Simulation summary

quaternary Heusler SnNiCoMn was studied in PBEsol+SOC, where its N(E) within ~0.2 eV of E_F equals 0.842 states/eV per atom, its maximum spin magnetic moment on a single atom equals 3.444 μB and its magnitude of the largest atomic orbital magnetic moment equals 0.054 μB. Within WC, C49 titanium disilicide is found to have a N(E) within ~0.2 eV of E_F of 0.267 states/eV per atom. MoHfS3Te in P3m1, #156 (at a pressure of 4 GPa) was studied in LDA, where its N(E) within ~0.2 eV of E_F equals 0.648 states/eV per atom. rhodium aluminum silicide (Rh2AlSi2) in P-3m1, #164 was studied in HSE06, where its N(E) within ~0.2 eV of E_F equals 0.204 states/eV per atom, its G_VRH equals 70.13 GPa, its aggregate Young's modulus Y (VRH) equals 186.9 GPa, its C11 equals 274.9 GPa, its C12 equals 101.6 GPa and its C13 equals 145.9 GPa. Within r2SCAN, Ti4CO in P2/m, #10 is found to have a N(E) within ~0.2 eV of E_F of 0.822 states/eV per atom. Within HSE12s, La4P3Se in I4/mmm is found to have a N(E) within ~0.2 eV of E_F of 0.217 states/eV per atom. Nb2Ni3Co in R-3m (at 7.5 GPa) was studied in r2SCAN, where its N(E) within ~0.2 eV of E_F equals 1.442 states/eV per atom. Cu5Ag intermetallic in P-6m2, #187 was studied in r2SCAN+rVV10 (remark: doubtful), where its N(E) within ~0.2 eV of E_F equals 0.301 states/eV per atom. Ca6Al2C in C2/m (on the lattice of Ca6Al2O) was studied in r2SCAN, where its N(E) within ~0.2 eV of E_F equals 1.046 states/eV per atom. beta1-trinickel silicide (strained +4.5% in shear between [110] and [001]) was studied in optB86b-vdW, where its N(E) within ~0.2 eV of E_F equals 0.564 states/eV per atom, its average v_F equals 1.496 10⁵ m/s, its ΔE vs. the undeformed cell equals 9.055 meV/atom and its shear stress τ equals 6.080 GPa. Within r2SCAN+SOC, mercury tin selenide (Hg4SnSe5) in I4/mmm, #139 is found to have a N(E) within ~0.2 eV of E_F of 0.258 states/eV per atom. Lu5N4 in R-3m was studied in rVV10, where its N(E) within ~0.2 eV of E_F equals 0.329 states/eV per atom. Within r2SCAN+SOC, GaIn2NSb2 in P3m1, #156 (biaxially strained by +1.5% in the (11-20) plane) is found to have a N(E) within ~0.2 eV of E_F of 0.169 states/eV per atom, a ΔE vs. the undeformed cell of 3.546 meV/atom and a mean in-plane stress σ_∥ (positive = tensile) of 1.431 GPa. Within HSE06, Sc4SiSe3 in I4/mmm (+2% uniaxial strain along [100], other dimensions held) is found to have a N(E) within ~0.2 eV of E_F of 0.330 states/eV per atom, a ΔE vs. the undeformed cell of 4.950 meV/atom and an axial stress under uniaxial loading (tensile positive) of 3.748 GPa. Within r2SCAN, ordered Hf0.5Zr0.5B2 in P6/mmm, #191 (using the HfTaB4 cell parameters) is found to have a N(E) within ~0.2 eV of E_F of 0.089 states/eV per atom. Within r2SCAN+SOC, MnRh2Al3 intermetallic in P4/mmm, #123 is found to have a N(E) within ~0.2 eV of E_F of 0.315 states/eV per atom, a maximum spin magnetic moment on a single atom of 2.732 μB and a magnitude of the largest atomic orbital magnetic moment of 0.026 μB. Within WC, Sc2SiTe in R-3m, #166 (biaxially strained by -1% in the (10-10) plane) is found to have a N(E) within ~0.2 eV of E_F of 0.210 states/eV per atom and an average v_F of 5.650 10⁵ m/s. Within r2SCAN+SOC, Si4GeSn3 in R3m (-2% biaxial strain in the (0001) plane) is found to have a N(E) within ~0.2 eV of E_F of 0.187 states/eV per atom. Within r2SCAN, AuAsTe4 in C2/m, #12 is found to have a N(E) within ~0.2 eV of E_F of 0.484 states/eV per atom. Within r2SCAN, Pt4NbV3 intermetallic in I4/mmm, #139 (using the Co4NbV3 cell parameters) is found to have a N(E) within ~0.2 eV of E_F of 0.613 states/eV per atom. Within HISS, MoPtAl2 intermetallic in P4/mmm, #123 is found to have a N(E) within ~0.2 eV of E_F of 0.168 states/eV per atom, an average v_F of 6.475 10⁵ m/s, a Poisson's ratio (Voigt–Reuss–Hill average) of 0.300, a polycrystalline longitudinal sound velocity of 5.801 km s⁻¹, an aggregate shear-wave velocity V_S of 3.102 km s⁻¹ and a Debye temperature from elastic wave velocities of 423.2 K. Within HSE06, rock salt indium monoselenide (under uniaxial strain of +3% in the [001] direction, other dimensions fixed) is found to have a N(E) within ~0.2 eV of E_F of 0.409 states/eV per atom, an average v_F of 9.638 10⁵ m/s, a ΔE vs. the undeformed cell of 4.505 meV/atom and an axial stress under uniaxial loading (tensile positive) of 1.717 GPa. LaPtGa intermetallic in P6_3/mmc, #194 was studied in HSE06, where its N(E) within ~0.2 eV of E_F equals 0.641 states/eV per atom. Within PBEsol, Sc2TiNbGe2 in P-4m2 is found to have a N(E) within ~0.2 eV of E_F of 0.879 states/eV per atom, a G_VRH of 46.28 GPa, an aggregate Young's modulus Y (VRH) of 122.3 GPa, a C11 of 140.2 GPa, a C12 of 122.2 GPa and a C13 of 67.75 GPa. Within HSE06, PtCuGa intermetallic in P6_3/mmc, #194 is found to have a N(E) within ~0.2 eV of E_F of 0.236 states/eV per atom. Within HSE06, YScPd2Ga2 intermetallic in P-3m1, #164 is found to have a N(E) within ~0.2 eV of E_F of 0.426 states/eV per atom. Within PBEsol, palladium platinum germanide (PdPt7Ge2) in Cm, #8 (remark: doubtful) is found to have a N(E) within ~0.2 eV of E_F of 0.572 states/eV per atom. Within HSE06+D3(BJ), Hf3Se4Te2 in P3m1, #156 is found to have a N(E) within ~0.2 eV of E_F of 0.102 states/eV per atom. Within PBEsol+D3(BJ), PbAu2ZnGa in P3m1 is found to have a N(E) within ~0.2 eV of E_F of 0.409 states/eV per atom. In5N2P2As in R3m, #160 (+2.4% (0001) biaxial strain, out-of-plane dimension fixed) was studied in PBEsol, where its N(E) within ~0.2 eV of E_F equals 0.090 states/eV per atom, its ΔE vs. the undeformed cell equals 12.58 meV/atom and its mean in-plane stress σ_∥ (positive = tensile) equals 3.657 GPa. AgAl5 in Pmmm was studied in r2SCAN, where its N(E) within ~0.2 eV of E_F equals 0.353 states/eV per atom. Within HSE06, Ir2Ag3 in R-3m is found to have a N(E) within ~0.2 eV of E_F of 0.573 states/eV per atom, a G_VRH of 67.52 GPa, an aggregate Young's modulus Y (VRH) of 180.6 GPa, a C11 of 363.0 GPa, a C12 of 151.4 GPa and a C13 of 102.0 GPa.